{"compound": "gallium interstitial near the heterointerface of an amorphous Al2O3 film on amorphous InGaZn4O7", "system": "1.0 Å into amorphous InGaZn4O7 from interface 1, bonded to 5 O at charge +3 and to 3 O + 1 Zn at charge +1", "method": "HSE06", "remark": "one site in one model; a metastable level; includes a wider rearrangement of the stack; the defect moves or rebonds away from this site; this method missed its lab check", "(+2/+1) charge transition level above the a-InGaZn4O7 VBM [eV]": 2.04, "Ec − E(+2/+1), amorphous InGaZn4O7 [eV]": 0.43, "(+2/+1) charge transition level above the a-Al2O3 VBM [eV]": 1.93, "Ec − E(+2/+1), amorphous Al2O3 [eV]": 3.51}
{"compound": "the gas-phase abstraction Hf(CH3O)4 + CH3 → Hf(CH3O)3(HCHO) + CH4", "method": "r2SCAN-D4//ωB97X-D3(BJ)", "remark": "the same calculation in ωB97M-V missed its lab check on activation energies", "298 K activation enthalpy for the doublet channel measured from the separated-reactant asymptote [kJ/mol]": 23.6}
{"compound": "Ge(100)-(2×1), with one H on each dimer atom", "system": "etch step (*Ge)2(*GeH)GeBr + HCl(g) → (*Ge)2GeBrCl + *GeH2 (HCl breaking the Ge-Ge dimer bond), 1.28 nm² cell", "method": "r2SCAN+rVV10", "transition-state shift in the cell's outward dipole moment, referenced to the surface before the step [e Å]": -0.35, "Hirshfeld charge on the reacting Cl atom at the transition state [e]": -0.27, "Hirshfeld charge on the reacting H atom at the transition state [e]": -0.04, "change Δp in the outward component of the cell's electric dipole moment from the starting surface to the final state with products adsorbed [e Å]": -0.11}
{"compound": "regular Si–O bond near the m-HfO2(001)/a-SiO2 interface", "system": "0.6 Å into the amorphous SiO2 from interface 1, total charge 0, reaction: Si-O + a free H atom → Si• + H-O", "method": "r2SCAN", "remark": "one path at one site in one model; the bonds that change differ from those named; not checked against measurements", "initial-state energy relative to the neutral site and a free H atom [eV]": -0.07, "ETS vs. neutral site + free H atom [eV]": 0.40, "FS energy w.r.t. neutral site + H atom at infinite separation [eV]": -0.05}
{"compound": "amorphous Ga-Zn-O with Ga:Zn = 1:5", "system": "Zn atom (bonded to 4 O at 1.95 to 2.05 Å), defect-free, melt-quenched sample 5", "method": "r2SCAN with semicore states", "remark": "such values missed their lab check; a learned potential made the glass", "⁶⁷Zn quadrupolar coupling constant C_Q [MHz]": 23.6}
{"compound": "β-Ga2O3", "space_group": "C2/m", "system": "Be on Ga's site, charge +1, spin 1, on the Ga site with 4 O at a mean 1.84 Å, about C1 symmetry, nucleus: Be with 4 O at 1.59 to 1.79 Å, part of the defect, 1.79 Å from the atom with the most spin", "method": "HSE06", "remark": "a lower, rearranged state exists", "⁹Be hyperfine tensor principal value of least absolute size [MHz]": 2.16, "principal ⁹Be hyperfine coupling of middle magnitude [MHz]": 2.72, "principal hyperfine value of Be-9, largest in magnitude [MHz]": 4.33}
{"compound": "interstitial Nb in a-SiN:H with 20 at.% H", "system": "defect charge 0, energetically preferred site of each cell, arithmetic mean over cells", "method": "r2SCAN+rVV10 on r2SCAN geometries", "remark": "not checked against measurements; the glass is a bond-switching model", "heat of solution relative to bulk Nb [eV]": 0.96, "solution energy relative to a free Nb atom [eV]": -5.80}
{"compound": "F-43m AlAs host with germanium incorporated at 3.12% of the arsenic lattice positions (6.8×10²⁰ cm⁻³)", "system": "neutral dopants arranged periodically, fixed undoped r2SCAN cell, without spin-orbit interaction", "method": "r2SCAN", "remark": "not checked against measurements", "calculated band gap Eg of the undoped host [eV]": 1.807}
{"compound": "InGaZnO4 with an amorphous structure", "system": "Zn atom (bonded to 4 O; 3.78 Å from the defect) at interstitial H (charge +1; as a hydroxyl; nearest metals Zn at 2.6 Å, In at 2.6 Å, Ga at 2.6 Å, In at 2.7 Å and Zn at 2.8 Å)", "method": "r2SCAN", "remark": "such values missed their lab check; a learned potential made the glass; includes a lasting rearrangement of the glass", "⁶⁷Zn quadrupolar coupling constant C_Q [MHz]": -17.4, "η (EFG)": 0.74}
{"compound": "the reaction Ru(dmbd)(CO)3* → Ru(dmbd)(CO)2* + CO* on Al-terminated RuAl(100) precovered with 6.2 CH3 per nm²", "system": "1.61 nm² cell, dmbd: 2,3-dimethylbutadiene", "method": "rev-vdW-DF2", "remark": "the barrier may be too high, as the path starts above the reactants' lowest state; a lower path may have been missed; DFT didn't follow the whole path", "breaking Ru-C bond distance at the TS [Å]": 2.07, "transition-state imaginary-mode wavenumber with immobile slab atoms, sign dropped [1/cm]": 40, "net QTAIM charge on the adsorbate in the transition state [e]": -1.26, "ZPE correction to the forward barrier [eV]": -0.06}
{"compound": "SiO2(101) (α-cristobalite, 4.9 single silanols/nm²)", "system": "band of the Si-O stretch of OH bonded to Si (mixed with the bend of OH bonded to Si; motion of the slab's own bonds; the higher in wavenumber of 2 such; one mode per cell) at the reacting site after the step O-HfCl2(OH)* + H2O → O-HfCl(OH)2* + HCl (earlier: HfCl4 binds at O-H and loses Cl as HCl, then H2O replaces the grafted group's Cl with OH, releasing HCl), computational cell 1.6 nm² in area", "method": "r2SCAN+rVV10", "remark": "such values missed their lab check in r2SCAN+rVV10; the product may have lower forms", "harmonic normal-mode frequency [1/cm]": 1003}
{"compound": "amorphous In-Ga-O with In:Ga = 3:1", "system": "O atom (bonded to 2 In and 1 Ga at 1.84 to 2.30 Å), defect-free, melt-quenched sample 8", "method": "r2SCAN with semicore states", "remark": "such values missed their lab check; a learned potential made the glass", "¹⁷O QCC (C_Q) [MHz]": 5.11}
{"compound": "Cu(acac)2* → Cu(CH3C(O)CHC(CH2)O)(acac)* + H* (acac = acetylacetonate) on the Al-terminated θ-CuAl2(001) face with a preadsorbed CH3CH(CH2)CH3 layer of 1.6 per nm²", "system": "1.83 nm² cell, acac: acetylacetonate", "method": "r2SCAN+rVV10//rev-vdW-DF2", "remark": "the same calculation in rev-vdW-DF2 missed its lab check on clean surfaces' barriers; the surface itself rearranges; counts from the reactant's rearranged layer; the clean surface was searched harder than the layer; the clean surface's value is doubtful", "ΔEa,app (covered − clean), with gas-phase reference states [eV]": -0.54}
{"compound": "AlN(10-10), with one NH2 on each top Al and one H on each top N", "system": "band of the rock of NH2 bonded to Al (the lower in wavenumber of 2 such; 2 modes per cell) at the reacting site after the step N-H* + HfCl4 → N-HfCl3* + HCl, 0.9 nm² cell", "method": "PBEsol", "remark": "not checked against measurements; the product may have lower forms; less sure, as it couples to atoms that were held", "integrated IR absorption intensity per cell, polarised along the surface normal [km/mol]": 0.4}
{"compound": "the reaction SiHCl3* → SiCl3* + H* on Si-terminated CoSi2(111) precovered with 16.1 Si per nm²", "system": "1.12 nm² cell", "method": "harmonic transition-state theory on RPBE//rev-vdW-DF2", "remark": "may be too fast, as any rise to the separated fragments isn't counted; the reactant is unbound in this method, so this means little", "log10(kf/s⁻¹) at 200 °C": 4.3, "log10(kf/s⁻¹) at 300 °C": 5.7, "log10(kf/s⁻¹) at 400 °C": 6.7}
{"compound": "amorphous-phase HfO2", "system": "one triplet O2 molecule, at one cell's bottleneck, in a ring of 4 Hf and 4 O atoms, centred 1.73 Å from the nearest atom of the undisturbed glass, closest contact O to O 2.17 Å", "method": "PBE0-D3(BJ) on r2SCAN+rVV10 geometries", "remark": "not checked against measurements; a learned potential made the glass; bonds of the glass change; the search can miss sites where the gas takes an electron or reacts; for the intact gas, which may also react with the glass; the gas is partly an ion, which semilocal DFT favours; some of the gas's spin passes to the glass; a lower path may be missing; the top is approximate, as no saddle converged", "percolation barrier for permeation through the glass, measured from the free gas [eV]": 3.84, "diffusion energy barrier ΔE_diff (top of the easiest pathway through the glass, with the lowest-energy site as zero) [eV]": 3.17}
{"compound": "β-Si3N4(0001) with 6.0 NH2 and 6.0 NH per nm², then modified (NH2 replaced by Br: 0.7 per nm²)", "system": "recoil ejection of Br from the surface, 6.064 eV primary knock-on atom Br, 0.28 Å deeper than the outermost atom, 1 Br–Si bond to the slab, directed along the normal toward vacuum, 1.50 nm² cell, 0 K, one simulation", "method": "r2SCAN molecular dynamics", "Br restoring force (t = 14.8 fs) [eV/Å]": 1.79, "Br restoring force (t = 28.3 fs) [eV/Å]": 1.64, "Br restoring force (t = 44.8 fs) [eV/Å]": 1.20, "Br restoring force (t = 61.3 fs) [eV/Å]": 0.79, "Br restoring force (t = 79.3 fs) [eV/Å]": 0.56}
{"compound": "pristine W(110)", "system": "surface W atom (bonded to 10 W, and to C of the adsorbate; 0.1 Å above the adsorbate-free surface's top heavy atom; one of 2 alike) beside intact adsorbed CoCp(CO)2, adsorption density 0.88 nm⁻²", "method": "RPBE ΔSCF on r2SCAN+rVV10 geometries", "remark": "its lab check passed, but had no case like this; at best metastable, as a reacted form is lower", "W 4f7/2 BE (vs. EF, one-point calibration to experiment) [eV]": 31.37, "ΔEB(W 4f7/2) relative to the substrate line [eV]": -0.03}
{"compound": "gaseous NiBr(NH2)", "system": "name: amidobromonickel", "method": "G0W0@ωB97X-D3(BJ)//ωB97X-D3(BJ)", "remark": "not checked against measurements", "binding energy of occupied level 1, counted from the highest, with levels of like energy grouped [eV]": 9.9, "binding energy of occupied level 2, counted from the highest, with levels of like energy grouped [eV]": 10.0, "binding energy of occupied level 3, counted from the highest, with levels of like energy grouped [eV]": 10.0, "binding energy of occupied level 4, counted from the highest, with levels of like energy grouped [eV]": 10.6, "binding energy of occupied level 5, counted from the highest, with levels of like energy grouped [eV]": 10.7, "binding energy of occupied level 6, counted from the highest, with levels of like energy grouped [eV]": 11.1}
{"compound": "H2O* → OH* + H* step on the (10-15) facet of Ru precovered with 2.2 TMM per nm²", "system": "1.35 nm² cell, tmm: trimethylenemethane", "method": "harmonic transition-state theory on optB88-vdW//rev-vdW-DF2", "remark": "the same calculation in rev-vdW-DF2 missed its lab check on clean surfaces' barriers; the layer has a lower arrangement that the search missed; counts from the reactant's rearranged layer; the search may have missed a lower arrangement of the layer; any barrier to entering the layer is left out", "log₁₀ of the reaction probability per gas-surface collision at 300 °C, without blocking by the layer": -2.1}
{"compound": "GaN", "system": "aluminum–magnesium defect pair (Al_Ga–Mg_Ga), q = -1", "method": "r2SCAN", "2-atom average of the Ga net atomic charge (Bader) at 3.5 Å from the defect center [e]": 1.61, "3-atom average of the Ga net atomic charge (Bader) at 4.2 Å from the defect center [e]": 1.61}
{"compound": "amorphous In-Ga oxide (In:Ga = 1:5)", "system": "O atom (bonded to 3 Ga; 3.15 Å from the defect) at an O vacancy with two H 3.9 and 4.1 Å away (charge 0; as two H on metals; the missing O was bonded to 3 Ga; the metals nearest to the vacant site are Ga at 2.1 Å, Ga at 2.1 Å, Ga at 2.8 Å, Ga at 2.9 Å and Ga at 2.9 Å)", "method": "HSE06 on r2SCAN geometries", "remark": "such values missed their lab check; a learned potential made the glass; includes a lasting rearrangement of the glass", "¹⁷O QCC (C_Q) [MHz]": 5.30}
{"compound": "Sc:HfO2 in the antipolar Pbca phase, 6.25 cation% Sc, with compensating V_O on 1.56% of O sites", "system": "εxx = εyy = +3% referred to the polar phase's (001) plane, this phase's own lowest-energy orientation, one SQS realization, Hf30Sc2O63", "method": "r2SCAN", "remark": "not checked against measurements", "minimum pseudocubic lattice parameter [Å]": 4.898, "intermediate pseudocubic lattice constant [Å]": 5.181, "longest pseudocubic lattice constant [Å]": 5.397}
{"compound": "distorted form of the adsorbate-free c-TaN(100) surface", "system": "Cl atom (bonded to Si, and to Ta of the surface; Cl-Si 2.28 Å, Cl-surface Ta 2.62 Å; one of 2 alike) of intact adsorbed Si2Cl6, adsorption density 0.65 nm⁻²", "method": "RPBE ΔSCF on r2SCAN+rVV10 geometries", "remark": "its lab check passed, but had no case like this; the thin slab distorts; the surface is metastable, as it has a lower form; partly dissociated, with a bond stretched by over 18%; the slab is probably too thin, so it may be 0.4 eV off", "Cl 2p3/2 BE (vs. EF, one-point calibration to experiment) [eV]": 199.88}